DFT results

According to RPBE + dilute-defect thermodynamics, a missing Ru atom in Al₃Ru₂ (space group No. 139) (remark: not checked against measurements) has an effective defect formation energy in the stoichiometric compound at low temperature of 1.86 eV.
At the PBEsol + dilute-defect thermodynamics level, a W-on-Al antisite in WAl₅ (space group No. 182) (6g Wyckoff site of Al) (remark: not checked against measurements) shows an effective defect formation energy in the stoichiometric compound at low temperature of 1.91 eV.
At the PBEsol + dilute-defect thermodynamics level, a vanadium-on-Si antisite in VSi₂ (space group No. 180) (remark: not checked against measurements) shows an effective defect formation energy in the stoichiometric compound at low temperature of 2.13 eV.
At the r2SCAN + dilute-defect thermodynamics level, a missing Au atom in AlAu (space group No. 11) (2e Au site with nearest neighbour Al at 2.61 Å (β = 92°)) (remark: not checked against measurements) shows an effective defect formation energy in the stoichiometric compound at low temperature of 0.85 eV.
According to r2SCAN + dilute-defect thermodynamics, Pd on Si's site in Pd2Si (space group P-62m) (the 2c Si site) (remark: not checked against measurements; the crystal distorts easily, so it may depend on the cell; a host atom left its site as it relaxed; may depend on the cell's size) has an effective defect formation energy in the stoichiometric compound at low temperature of 1.34 eV.
According to RPBE + dilute-defect thermodynamics, a Si interstitial in RuSi (space group No. 221) (remark: not checked against measurements; may not be converged with the cell's size) has an effective defect formation energy in the stoichiometric compound at low temperature of 5.94 eV.
At the RPBE + dilute-defect thermodynamics level, a Zr-on-Al antisite in AlZr (space group No. 63) (remark: not checked against measurements) shows an effective defect formation energy in the stoichiometric compound at low temperature of 1.18 eV.
At the PBEsol + dilute-defect thermodynamics level, a missing Si atom in TiSi₂ (space group No. 63) (4c Si position, closest atom Si at 2.51 Å) (remark: not checked against measurements) shows an effective defect formation energy in the stoichiometric compound at low temperature of 1.19 eV.
According to RPBE + dilute-defect thermodynamics, an Al interstitial in MoAl₅ (space group No. 167) (remark: not checked against measurements; a host atom left its site as it relaxed; may depend on the cell's size) has an effective defect formation energy in the stoichiometric compound at low temperature of 4.31 eV.
According to RPBE + dilute-defect thermodynamics, Si vacancy in W5Si3 (space group I4/mcm) (the 4a Si site) (remark: not checked against measurements) has an effective defect formation energy in the stoichiometric compound at low temperature of 0.63 eV.
At the RPBE + dilute-defect thermodynamics level, a Ru-on-Si antisite in Ru₂Si (space group No. 62) (remark: not checked against measurements) shows an effective defect formation energy in the stoichiometric compound at low temperature of 0.98 eV.
At the RPBE + dilute-defect thermodynamics level, an Al interstitial in YAl₃ (space group No. 194) (remark: not checked against measurements) shows an effective defect formation energy in the stoichiometric compound at low temperature of 3.06 eV.
At the RPBE + dilute-defect thermodynamics level, an Al-on-Re antisite in ReAl₆ (space group No. 63) (remark: not checked against measurements) shows an effective defect formation energy in the stoichiometric compound at low temperature of 1.17 eV.
At the r2SCAN + dilute-defect thermodynamics level, a missing Cu atom in AlCu (space group No. 12) (Cu 2a site, β = 125°) (remark: not checked against measurements) shows an effective defect formation energy in the stoichiometric compound at low temperature of 0.78 eV.
At the PBEsol + dilute-defect thermodynamics level, a Si interstitial in HfSi (space group No. 62) (remark: not checked against measurements) shows an effective defect formation energy in the stoichiometric compound at low temperature of 4.60 eV.
At the PBEsol + dilute-defect thermodynamics level, Al vacancy in Cu2Al3 (space group P-3m1) (the 2d Al site) (remark: not checked against measurements) shows an effective defect formation energy in the stoichiometric compound at low temperature of 0.83 eV.
At the PBEsol + dilute-defect thermodynamics level, an Al interstitial in Al₂Cu (space group No. 140) (one host Cu atom pushed out of its lattice position) (remark: not checked against measurements) shows an effective defect formation energy in the stoichiometric compound at low temperature of 1.56 eV.
At the PBEsol + dilute-defect thermodynamics level, Si substituting for Nb in an off-center position in NbSi₂ (space group No. 180) (remark: not checked against measurements) shows an effective defect formation energy in the stoichiometric compound at low temperature of 3.22 eV.
According to r2SCAN + dilute-defect thermodynamics, a missing Y atom in YAl₂ (space group No. 227) (remark: not checked against measurements) has an effective defect formation energy in the stoichiometric compound at low temperature of 1.76 eV.
According to RPBE + dilute-defect thermodynamics, Os vacancy in OsAl (space group Pm-3m) (remark: not checked against measurements) has an effective defect formation energy in the stoichiometric compound at low temperature of 1.34 eV.
According to PBEsol + dilute-defect thermodynamics, a missing Si atom in CoSi₂ (space group No. 225) (remark: not checked against measurements) has an effective defect formation energy in the stoichiometric compound at low temperature of 2.43 eV.
According to PBEsol + dilute-defect thermodynamics, a Ca-on-Si antisite in CaSi (space group No. 63) (remark: not checked against measurements) has an effective defect formation energy in the stoichiometric compound at low temperature of 3.53 eV.
According to r2SCAN + dilute-defect thermodynamics, a Li-on-Al antisite in LiAl₃ (space group No. 221) (remark: not checked against measurements) has an effective defect formation energy in the stoichiometric compound at low temperature of 0.25 eV.
At the PBEsol + dilute-defect thermodynamics level, Si vacancy in NiSi2 (space group Fm-3m) (remark: not checked against measurements; the real crystal may never be dilute in its defects) shows an effective defect formation energy in the stoichiometric compound at low temperature of 0.78 eV.